We ran LAK on r²SCAN geometries on a Zn atom (bonded to 4 O; 3.76 Å from the defect) at interstitial H (charge -1; as H on metal; nearest metals In at 1.9 Å, In at 2.0 Å, In at 3.6 Å, In at 3.7 Å and In at 3.7 Å) in underdense amorphous InGaZnO4 of density 5.53 g/cm³ (remark: such values missed their lab check; a learned potential made the glass; usually not the lowest form at this charge) and found that its ⁶⁷Zn quadrupole coupling constant (C_Q) is 28.8 MHz.